Calculated properties

1. beta-thallium triborate: r2SCAN 2p-projected electron count per O site in the occupied bands 4.9, mean energy of the filled oxygen 2p states measured from the valence band edge -3.39 eV
2. LaSi10 (P63/mmc): r2SCAN 5d-projected electron count per La site in the occupied bands 2.1, band center ε_5d − EF of occupied La states -3.85 eV, 4f-projected electron count per La site in the occupied bands 0.3, band center ε_4f − EF of occupied La states -1.73 eV, 3p-projected electron count per Si site in the occupied bands 2.7, band center ε_3p − EF of occupied Si states -4.35 eV
3. hafnium digermanide (HfGe2) (P6222): r2SCAN 5d-projected electron count per Hf site in the occupied bands 3.2, band center ε_5d − EF of occupied Hf states -2.41 eV, 4s-projected electron count per Ge site in the occupied bands 1.4, band center ε_4s − EF of occupied Ge states -8.24 eV, 4p-projected electron count per Ge site in the occupied bands 2.7, band center ε_4p − EF of occupied Ge states -3.23 eV
4. Cr2Cs3O8H (C2/c): r2SCAN 5p-projected electron count per Cs site in the occupied bands 5.9, mean energy of the filled cesium 5p states measured from the valence band edge -5.67 eV, 3d-projected electron count per Cr site in the occupied bands 3.9, mean energy of the filled chromium 3d states measured from the valence band edge -3.08 eV, 2p-projected electron count per O site in the occupied bands 4.8, mean energy of the filled oxygen 2p states measured from the valence band edge -1.63 eV
5. SnCoS (P21/c): r2SCAN 3p-projected electron count per S site in the occupied bands 4.5, mean energy of the filled sulfur 3p states measured from the valence band edge -4.83 eV
6. Fe2VAl (P4/mmm): r2SCAN 3d-projected electron count per Fe site in the occupied bands 7.0, band center ε_3d − EF of occupied Fe states -2.33 eV, 3d-projected electron count per V site in the occupied bands 3.9, band center ε_3d − EF of occupied V states -3.05 eV, 3p-projected electron count per Al site in the occupied bands 2.4, band center ε_3p − EF of occupied Al states -4.30 eV
7. NiYC2 (Amm2): r2SCAN 4d-projected electron count per Y site in the occupied bands 2.0, band center ε_4d − EF of occupied Y states -4.05 eV, 3d-projected electron count per Ni site in the occupied bands 8.7, band center ε_3d − EF of occupied Ni states -2.90 eV, 2p-projected electron count per C site in the occupied bands 3.3, band center ε_2p − EF of occupied C states -5.67 eV
8. InZn13 (Fm-3c): r2SCAN 3d-projected electron count per Zn site in the occupied bands 10, band center ε_3d − EF of occupied Zn states -7.96 eV, 5s-projected electron count per In site in the occupied bands 1.9, band center ε_5s − EF of occupied In states -4.39 eV, 5p-projected electron count per In site in the occupied bands 2.4, band center ε_5p − EF of occupied In states -3.43 eV
9. Ni5Si2 (C2/c): r2SCAN 3d-projected electron count per Ni site in the occupied bands 8.9, band center ε_3d − EF of occupied Ni states -2.21 eV, 3p-projected electron count per Si site in the occupied bands 3.1, band center ε_3p − EF of occupied Si states -4.98 eV
10. Dy4Rh7Ge6 (Im-3m): r2SCAN 5d-projected electron count per Dy site in the occupied bands 2.1, band center ε_5d − EF of occupied Dy states -3.09 eV, 4d-projected electron count per Rh site in the occupied bands 8.3, band center ε_4d − EF of occupied Rh states -2.69 eV, 4s-projected electron count per Ge site in the occupied bands 1.3, band center ε_4s − EF of occupied Ge states -9.11 eV
11. MoCrYO6 (P-31c): r²SCAN+U 4d-projected electron count per Y site in the occupied bands 1.0, mean energy of the filled yttrium 4d states measured from the valence band edge -3.96 eV, 3d-projected electron count per Cr site in the occupied bands 4.1, mean energy of the filled chromium 3d states measured from the valence band edge -2.15 eV, 4d-projected electron count per Mo site in the occupied bands 3.2, mean energy of the filled molybdenum 4d states measured from the valence band edge -5.36 eV
12. Ca2IrPdP2 (Pmc21): r2SCAN 5d-projected electron count per Ir site in the occupied bands 8.3, band center ε_5d − EF of occupied Ir states -2.73 eV, 4d-projected electron count per Pd site in the occupied bands 9.3, band center ε_4d − EF of occupied Pd states -3.61 eV, 3p-projected electron count per P site in the occupied bands 4.1, band center ε_3p − EF of occupied P states -3.55 eV
13. NiPSe (P213): r2SCAN 3d-projected electron count per Ni site in the occupied bands 8.7, band center ε_3d − EF of occupied Ni states -2.80 eV, 3p-projected electron count per P site in the occupied bands 3.4, band center ε_3p − EF of occupied P states -4.36 eV, 4p-projected electron count per Se site in the occupied bands 4.3, band center ε_4p − EF of occupied Se states -4.58 eV
14. Al4IrNiSc2 (Amm2): r2SCAN 3p-projected electron count per Al site in the occupied bands 2.4, band center ε_3p − EF of occupied Al states -3.18 eV
15. C2H2KN5O2 (P21/c): r²SCAN+rVV10 2p-projected electron count per N site in the occupied bands 3.1, mean energy of the filled nitrogen 2p states measured from the valence band edge -4.27 eV, 1s-projected electron count per H site in the occupied bands 0.7, mean energy of the filled hydrogen 1s states measured from the valence band edge -6.64 eV
16. PdGeSbO6 (C2/c): r2SCAN 5s-projected electron count per Sb site in the occupied bands 0.7, mean energy of the filled antimony 5s states measured from the valence band edge -9.01 eV, 5p-projected electron count per Sb site in the occupied bands 1.0, mean energy of the filled antimony 5p states measured from the valence band edge -5.57 eV, 2p-projected electron count per O site in the occupied bands 5.0, mean energy of the filled oxygen 2p states measured from the valence band edge -3.70 eV